First-principles data

CaAu2AgAl2 in P-3m1, (11-20)-oriented surface, 11.1 Å thick film / rMS-RPBEl / near-Fermi-level density of states (DOS, window half-width ≈ 0.2 eV) 0.421 states/eV per atom
PdNi2Al3 in P4/mmm, (110)-oriented surface, 4.1 Å thick film / DFT-PBEsol / near-Fermi-level density of states (DOS, window half-width ≈ 0.2 eV) 0.599 states/eV per atom